| Formula | Symmetry | Theory | abs(d_33) [pC/N] |
|---|---|---|---|
| NaBa₄Sc₂B₈O₁₈ICl₂ | #102 | r2SCAN, for one domain at 0 K | 10.7 |
| Li₂MgHfNb₂W₃O₁₈ | #143 | r2SCAN, for one domain at 0 K | 8.0 |
| 3C-aluminum nitride | - | r2SCAN, for one domain at 0 K | 0.0 |
| zinc-blende gallium nitride | #216 | r2SCAN, for one domain at 0 K | 0.0 |